First-principles data

At the LAK on r2SCAN geometries level, heavily doped BP (F-43m) with 1.56% substitution of B by Be ([Be] = 6.7×10²⁰ cm⁻³) (regularly spaced neutral dopants, constrained to the pristine r2SCAN cell, no SO coupling) (remark: not checked against measurements) shows a hole Fermi energy (E$_{v}$ − E$_{F}$) with the acceptors replaced by host atoms and their holes compensated by jellium of 0.231 eV.
At the TASK on r2SCAN geometries level, heavily doped InSb (F-43m) with 3.12% substitution of In by Ca ([Ca] = 4.5×10²⁰ cm⁻³) (periodic impurity array (q = 0), undoped r2SCAN+rVV10 latt. params., w/o SOC) (remark: not checked against measurements) shows a hole Fermi energy (E$_{v}$ − E$_{F}$) with the acceptors replaced by host atoms and their holes compensated by jellium of 0.210 eV.
At the TASK on r2SCAN geometries level, AlP (F-43m) with 6.25% of the P atoms replaced by C (1.5×10²¹ cm⁻³) (regularly spaced neutral dopants, constrained to the pristine r2SCAN cell, no SO coupling) (remark: not checked against measurements) shows a Fermi level penetration into the valence band (rigid bands of the pure host, same hole density) of 0.213 eV and a rigid-band density of states at the Fermi level of the undoped host at the same hole concentration of 1.1e+22 per eV per cm³.